Crystal & Symmetry & Theory & Result \\
\hline
BaSr$_2$In$_2$ & P4/mbm & r²SCAN & ΔE$_f$ -0.43 eV per atom \\
Gd$_2$Bi$_2$O$_7$ & Fd$\bar{3}$m & r²SCAN & average Bader charge of Gd 2.22 e; average Bader charge of Bi 2.20 e; average Bader charge of O -1.26 e \\
CsKPdTe$_2$ & Imm2 & r2SCAN+rVV10 & E_above_hull 21 meV per atom; cohesive energy 3.16 eV per atom; crystallographic density D$_x$ 5.02 g/cc; formation energy with SOC -0.925 eV per atom \\
CoSc$_2$O$_4$ & Fd$\bar{3}$m & r2SCAN+U & B$_0$ 165 GPa \\
Li$_3$CmAs$_2$ & P$\bar{3}$m1 & r²SCAN & Cm 6d electron count per atom (filled states) 2.1; Cm 5f electron count per atom (filled states) 7.1; centroid of the occupied Cm 5f PDOS (E$_F$ = 0) -3.87 eV; per-atom electron population of the occupied As(4s) states 1.6; E$_F$-referenced center of mass of the occupied As 4s partial DOS -10.68 eV; per-atom electron population of the occupied As(4p) states 4.4 \\
ZrCo$_2$Al$_5$ & I4/mmm & r²SCAN & unscreened intraband plasma energy 3.31 eV; smallest principal Drude plasma energy ħω_p 2.36 eV; energy of the lowest-lying plasmon 17.56 eV; solar absorptivity of the opaque material 48 %; fraction of daylight transmitted by a 10-nm-thick film 25 %; spectral extent of optical hyperbolicity 0.00 eV \\
Sc2HfZrAs4 & P2/m & r²SCAN & interband contribution to ε$_2$ at 3 eV 11; interband contribution to ε$_2$ at 5 eV 11 \\
Ba2HfMoO6 & I4/mmm & HSE & largest sphere-integrated Mo moment magnitude 1.05 μB \\
ScTi$_3$Pd$_{12}$ & P4/mmm & r²SCAN & average interband dielectric loss factor ε″ over the 800–2500 nm band 23 \\
C$_{12}$H$_{16}$N$_6$Zn & Fddd & HSE & calculated VBM–CBM gap 4.12 eV \\
IOF3 & P212121 & r2SCAN+rVV10 & splitting of the top two valence bands 0.02 eV \\
Co3InSn2 & P6/mmm & r²SCAN & ΔE$_f$ 0.03 eV per atom \\
TiNi$_5$As & P4/mmm & r²SCAN & shear modulus 66.8 GPa; tensile modulus 179 GPa; Poisson's ratio (μ) 0.34; crystallographic density D$_x$ 8.08 g/cc; K 187 GPa; universal anisotropy index A^U 0.58 \\
BaAlSi & Pnma & r²SCAN & real relative permittivity (n² − k²) at 633 nm 4.3; imaginary permittivity ε″ at 633 nm 10 \\
Ra$_3$CaSn$_2$O$_6$ & P$\bar{3}$m1 & r²SCAN & DOS effective mass m$_d$* of the conduction band 1.1 m_e; effective conduction band density of states (300 K) 2.9e+19 cm⁻³; energy separation to the next conduction band 2.01 eV; effective hole mass 0.97 m_e; valence-band density-of-states effective mass 1.1 m_e; VB effective density of states at 300 K 2.8e+19 cm⁻³ \\
C$_{15}$H$_8$Br$_2$N$_2$ & P$\bar{1}$ & r2SCAN+rVV10 & per-atom electron population of the occupied C(2p) states 2.7; band center ε_2p − E$_{VBM}$ of occupied C states -4.99 eV; per-atom electron population of the occupied H(1s) states 0.7; band center ε_1s − E$_{VBM}$ of occupied H states -5.97 eV; per-atom electron population of the occupied N(2p) states 3.4; band center ε_2p − E$_{VBM}$ of occupied N states -3.57 eV \\
Sc$_6$Pd$_5$Ga & Cmmm & r²SCAN & Sc 3d projected DOS at the Fermi level (states/eV per Sc atom) 0.68; Pd 4d projected DOS at the Fermi level (states/eV per Pd atom) 0.21; Ga 4s projected DOS at the Fermi level (states/eV per Ga atom) 0.035; Ga 4p projected DOS at the Fermi level (states/eV per Ga atom) 0.59 \\
Li$_4$ZnReO$_6$ & C2 & HSE & calculated direct band gap 1.66 eV \\
γ-brass Ni$_2$Zn$_{11}$ & - & r²SCAN & Ni 3d projected DOS at the Fermi level (states/eV per Ni atom) 0.14; Zn 3d projected DOS at the Fermi level (states/eV per Zn atom) 0.003 \\
RbSnBrF$_2$ & P2$_1$/m & r2SCAN+rVV10 shifted to the HSE06 gap & refractive index in the long-wavelength limit 1.84; optical dielectric constant 3.37; refractive index n (λ = 589 nm) 1.92; long-wavelength Δn 0.396; Δn at 589 nm 0.508; constringence 14 \\
TlNbTeO$_6$ & Ima2 & r²SCAN & nearest-neighbour bond length d(Nb–O) 1.82 Å; nearest-neighbour bond length d(Te–O) 1.90 Å; nearest-neighbour bond length d(Tl–O) 2.85 Å \\
LaScPt$_2$Zn & I$\bar{4}$m2 & r²SCAN & La 5d projected DOS at the Fermi level (states/eV per La atom) 0.96; La 4f projected DOS at the Fermi level (states/eV per La atom) 0.12; Sc 3d projected DOS at the Fermi level (states/eV per Sc atom) 1.08; Pt 5d projected DOS at the Fermi level (states/eV per Pt atom) 0.17; Zn 3d projected DOS at the Fermi level (states/eV per Zn atom) 0.008 \\
LaMnCoSi$_2$ & I$\bar{4}$m2 & r²SCAN & shear modulus 79.0 GPa; tensile modulus 187 GPa; Poisson's ratio (μ) 0.18; crystallographic density D$_x$ 5.96 g/cc; K 97.9 GPa; universal anisotropy index A^U 0.34 \\
In$_2$GeSe & I$\bar{4}$2d & r2SCAN+rVV10 & shear modulus 21.5 GPa; tensile modulus 56.6 GPa; Poisson's ratio (μ) 0.31; crystallographic density D$_x$ 5.42 g/cc; K 50.6 GPa; universal anisotropy index A^U 0.86 \\